Simulation summary

We ran MVS on an As substitutional on Se (As_Se) in TlAuSe (C2/m) (1 in 12) (remark: doubtful: the average over energy may be far from the value at the Fermi level itself, and can even change the other way) and found that its DOS near EF (about ±0.4 eV) is 0.175 states/eV per atom.

We ran mBEEF on neutral O at an interstitial site (O_i) in Ti2WCu (P4/mmm) (32-atom cell) and found that its DOS near EF (about ±0.4 eV) is 0.884 states/eV per atom.

We ran DFT (PBEsol) on Sc3RuGa2Al2Zn (Amm2) and found that its compression modulus is 103 GPa.

We ran HSE06 hybrid DFT on the (101) facet of Hf3FeRh2 (P4/mmm) (11.9 Å film) (remark: doubtful: it includes the strain energy of another functional's geometry) and found that its surface formation energy is 2.38 J/m^2.

We ran TASK on a 2D sheet of Hf3VSe6Te2 (Pm) (2 layers) and found that its magnetic moment is 0.11 μB/atom.

When the (100) facet of ordered Cd0.4Hg0.6Te (Imm2) (6.9 Å film) is calculated with HSE06 hybrid DFT, the calculated direct band gap is 1.698 eV.

When chalcopyrite silver indium ditelluride is calculated with HSE06@PBE, the calculated band gap is 0.86 eV. Experimentally, AgInTe2 (I-42d) has a band gap of 0.96 eV (chalcopyrite).

We ran DFT-LDA on the (010) facet of Ti2NiAs (P2_1/m) (5.4 Å film) (remark: doubtful: it includes the strain energy of another functional's geometry) and found that its surface formation energy is 2.30 J/m^2.

We ran r2SCAN meta-GGA on IrAu8 (I4/mmm) and found that its unit cell dimension a is 8.649 Å and its c-axis lattice parameter is 4.116 Å.

We ran r²SCAN+SOC on Ga substituting for B (7-fold site) in NiB4 (R-3m) (1 in 52) and found that its substitution energy is 1.39 eV.

When neutral B at an interstitial site (B_i) in SrPtAl2 (R-3m) (32-atom cell) is calculated with r2SCAN meta-GGA, the DOS near EF (about ±0.4 eV) is 0.413 states/eV per atom.

We ran r²SCAN+rVV10 on H substituting for O in ZrGeO4 (I41/amd) (1 in 24) and found that its calculated widest gap in the density of states around EF is 2.914 eV and its calculated highest occupied to lowest unoccupied eigenvalue gap is 0.414 eV.

We ran DD-RSH-CAM on GaGeSe (C2/m) and found that its calculated band gap is 1.25 eV.

We ran PBEsol+DMFT on the (110) facet of MnRuNiAl (F-43m) (4.1 Å film) and found that its calculated band gap is 0.00 eV.

We ran DFT (PBEsol) on the (11-20) surface of CoNi3Cu3 (R3m) (6.2 Å film) and found that its magnetic moment is 0.54 μB/atom.

When an In substitutional on Si (In_Si) in dimagnesium silicate (P-3m1) (25% In) is calculated with r2SCAN meta-GGA, the unit cell dimension a is 5.952 Å, the c-axis lattice parameter is 4.949 Å, the mean distance between the dopant and its 4 nearest neighbours is 2.027 Å and the volume change per atom is 4.030 %.

When the (110) facet of LaSc2In3 (P4/mmm) (10.2 Å film) is calculated with r2SCAN meta-GGA, the surface formation energy is 0.92 J/m^2.

We ran r2SCAN meta-GGA on the (10-10) facet of V2Mo3Cr4 (P-3m1) (7.3 Å film) and found that its E_vac − EF is 4.11 eV.

When a neutral Ag antisite on the Zn site (Ag_Zn) in Pd3AgZn (C2/m) (30-atom cell) is calculated with HSE06 hybrid DFT, the DOS near EF (about ±0.4 eV) is 0.246 states/eV per atom.

We ran r2SCAN meta-GGA on neutral C at an interstitial site (C_i) in TiCu2Ge (P4/mmm) (32-atom cell) and found that its maximum host-atom displacement is 0.131 Å.

We ran MACE-MPA-0 (machine-learned potential) on ordered ZnS0.2Se0.6Te0.2 (R3m) and found that its second-order elastic constant C44 is 20.55 GPa, its Voigt-Reuss-Hill Poisson ratio ν_VRH is 0.306, its longitudinal wave velocity of the polycrystalline aggregate is 4.155 km s⁻¹, its transverse acoustic velocity vT in polycrystalline form is 2.197 km s⁻¹ and its elastic-constant Debye temperature TD is 253.0 K.

When a sheet of CaFAt (P4/nmm) (1 layer) is calculated with HSE06+D3, the IP is 6.32 eV.

When TiAuIn (Cmcm) is calculated with r2SCAN meta-GGA, the Voigt–Reuss–Hill shear modulus is 44.44 GPa, the E_VRH is 119.4 GPa, the Voigt-Reuss-Hill Poisson ratio ν_VRH is 0.343, the longitudinal wave velocity of the polycrystalline aggregate is 4.154 km s⁻¹, the transverse acoustic velocity vT in polycrystalline form is 2.029 km s⁻¹ and the elastic-constant Debye temperature TD is 256.8 K.

We ran DFT-LDA on the (11-20) facet of ordered AlP0.25As0.25Sb0.5 (P3m1) (6.2 Å film) and found that its conduction band minimum below the vacuum level is 4.70 eV.

When In6AsP5 (P31m) is calculated with GFN1-xTB (tight binding), the volume is 26.9 Å³/atom.

We ran r2SCAN meta-GGA on a neutral In vacancy (site 3 of 4) in In7NP6 (Imm2) (28-atom cell, from the pure elements) and found that its formation energy is 4.76 eV.

When BaCaO2 (P4/mmm) is calculated with HSE06 hybrid DFT, the calculated band gap is 3.49 eV.

When ordered GeSe0.5Te0.5 (Pmc2_1) is calculated with rev-vdW-DF2, the calculated band gap is 0.36 eV.

We ran HSE06+D3 on a 2D sheet of GaS2 (P-1) (1 layer) and found that its calculated band gap is 2.31 eV.

When the (100) facet of Rb2AgVSe4 (Fddd) (4.4 Å film) is calculated with HISS, the conduction band minimum below the vacuum level is 3.62 eV.

When a Co substitutional on Rh (Co_Rh) in Mg2RhAl3 (R-3m) (1 in 4) is calculated with r²SCAN+rVV10, the substitution energy is 1.75 eV.

We ran AM05 on the (11-20) surface of BaOsF6 (R-3) (11.2 Å film) and found that its calculated band gap is 0.00 eV.